Computed values

Calculations on the second intermediate in the aqueous cleavage of the Si-O bond of Si(CH2SiH3)(OH)2-OSiH3 (a cluster model of a low-k film or a silane's monolayer) by HF (3 further explicit waters, etchant at 1 mol/L, associative path; at this point: adduct) with B3LYP-D4/C-PCM yield a Si-O distance (bond to the leaving group) of 1.974 Å, a Si-F distance (new bond) of 1.703 Å and an angle between the new bond and the bond to the leaving group of 174 degrees.
With B3LYP-D4/C-PCM, we obtain for the second transition state in the aqueous cleavage of the Si-O bond of SiF-O at a corner of the cage Si4O6, whose other corners bear H (a cluster model of SiO2) by HF (3 further explicit waters, etchant at 1 mol/L, associative path; at this point: Si-O breaks and H transfer) a Si-O distance (bond to the leaving group) of 2.017 Å and a magnitude of the imaginary frequency of 497 cm-1.